With MVS, we obtain for monoclinic La6 P1 S5 (C2/m) a density of states within about 0.4 eV of the Fermi energy of 0.469 states/eV per atom.

With r²SCAN, we obtain for tetragonal Pd1 Si2 Ti2 (P4/mbm) a density of states within about 0.4 eV of the Fermi energy of 0.530 states/eV per atom.

Calculations on a neutral missing gold atom (v_Au) in rhombohedral Au1 C1 Nb2 (R3̄m) (calculated in a cell of 28 atoms) with PBEsol yield a density of states within about 0.4 eV of the Fermi energy of 0.535 states/eV per atom.

Calculations on a neutral Al vacancy in Pt3NiCuAl3 (R3) (32-atom cell) with HSE06 yield a density of states within about 0.4 eV of the Fermi energy of 0.306 states/eV per atom.

Calculations on trigonal cobalt aluminide (P3m1) with BLYP yield a density of states within about 0.4 eV of the Fermi energy of 0.847 states/eV per atom, a spin polarization around the Fermi energy of -32.84 % and a max. atomic spin moment ms of 1.693 μB.

Calculations on a substitutional sodium impurity at the molybdenum site (Na_Mo) (site 1 of 2) in hexagonal molybdenum mononitride (P6₃/mmc) (2.78% Na-doped) with MS-B86bl yield a density of states within about 0.4 eV of the Fermi energy of 0.380 states/eV per atom.

With HSE12, we obtain for a substitutional lead impurity at the bismuth site (Pb_Bi) in monoclinic Bi1 S2 Sc4 (P2₁/m) (site fraction 1/4) a density of states within about 0.4 eV of the Fermi energy of 0.361 states/eV per atom.

With BEEF-vdW, we obtain for a substitutional gallium impurity at the cobalt site (Ga_Co) in tetragonal Co2 Hf1 Si2 (I4/mmm) (site fraction 1/10) a density of states within about 0.4 eV of the Fermi energy of 0.583 states/eV per atom.

With r²SCAN, we obtain for tetragonal Mo5 Nb2 Ti1 (I4/mmm) a density of states within about 0.4 eV of the Fermi energy of 0.776 states/eV per atom.

With r²SCAN, we obtain for a neutral native yttrium interstitial (Yᵢ) in hexagonal Ni1 Sb2 Y6 (P6̄2m) (calculated in a cell of 27 atoms) a density of states within about 0.4 eV of the Fermi energy of 0.729 states/eV per atom, a spin polarization around the Fermi energy of 5.11 % and a max. atomic spin moment ms of 0.463 μB.

Calculations on a substitutional zirconium impurity at the hafnium site (Zr_Hf) (next to 3 Al, 12 Mn and 1 Nb) in trigonal Al1 Hf2 Mn8 Nb1 (P3m1) (site fraction 1/6) with PBEsol yield a density of states within about 0.4 eV of the Fermi energy of 1.226 states/eV per atom, a spin polarization around the Fermi energy of 2.69 %, a total magnetization of the cell of 2.243 μB and a max. atomic spin moment ms of 0.512 μB.

With PBEsol, we obtain for a substitutional mercury impurity at the silver site (Hg_Ag) (site 2 of 3) in hexagonal Ag1 In1 Ni2 (P6̄m2) (site fraction 1/9) a density of states within about 0.4 eV of the Fermi energy of 0.944 states/eV per atom.

With r²SCAN, we obtain for orthorhombic Cu4 Ge2 Mn1 Ni1 S8 (Amm2) a density of states within about 0.4 eV of the Fermi energy of 0.307 states/eV per atom, a spin polarization around the Fermi energy of 2.37 % and a max. atomic spin moment ms of 4.104 μB.

With r2SCAN+D4, we obtain for a neutral Mg-on-In antisite in Mg3In (P63/mmc) (24-atom cell) a density of states within about 0.4 eV of the Fermi energy of 0.396 states/eV per atom.

Calculations on ZrRu3C (Pm-3m) with SCAN yield a density of states within about 0.4 eV of the Fermi energy of 0.299 states/eV per atom.

With r2SCAN+D3(BJ), we obtain for a substitutional bismuth impurity at the tellurium site (Bi_Te) (site 1 of 5) in trigonal Hf3 Se3 Te5 Zr1 (P3m1) (site fraction 1/20) a density of states within about 0.4 eV of the Fermi energy of 0.181 states/eV per atom.

With HSE06, we obtain for a neutral Te-on-Se antisite in a sheet of W2SeTe3 (36-atom cell) a density of states within about 0.4 eV of the Fermi energy of 0.123 states/eV per atom.

Calculations on a neutral missing gallium atom (v_Ga) in rhombohedral C1 Ga1 Ti2 (R3̄m) (calculated in a cell of 64 atoms) with r²SCAN yield a density of states within about 0.4 eV of the Fermi energy of 0.394 states/eV per atom.

With PBEsol, we obtain for orthorhombic In2 La1 Y3 (Pmc2₁) a density of states within about 0.4 eV of the Fermi energy of 1.165 states/eV per atom.

With HISS, we obtain for a substitutional indium impurity at the silicon site (In_Si) (site 2 of 5) in orthorhombic Si5 Sn1 (Cmc2₁) (site fraction 1/30) a density of states within about 0.4 eV of the Fermi energy of 0.071 states/eV per atom.

With r²SCAN, we obtain for a substitutional germanium impurity at the carbon site (Ge_C) (site 3 of 3) in monoclinic C5 Ta3 Zr2 (C2/m) (site fraction 1/15) a density of states within about 0.4 eV of the Fermi energy of 0.273 states/eV per atom.

Calculations on a substitutional silicon impurity at the carbon site (Si_C) (site 2 of 3) in triclinic C8 Hf1 Mo4 Ti3 (P1̄) (site fraction 1/24) with HSE06 (remark: doubtful: the cell isn't fully relaxed) yield a density of states within about 0.4 eV of the Fermi energy of 0.196 states/eV per atom.

Calculations on a neutral native lanthanum interstitial (Laᵢ) in orthorhombic Ag1 Ge4 Ir3 La2 (C222) (calculated in a cell of 30 atoms) with PBEsol yield a density of states within about 0.4 eV of the Fermi energy of 0.541 states/eV per atom.

With HSE06, we obtain for a neutral missing phosphorus atom (v_P) in rhombohedral Ga4 N3 P1 (R3m) (calculated in a cell of 32 atoms) a density of states within about 0.4 eV of the Fermi energy of 0.102 states/eV per atom.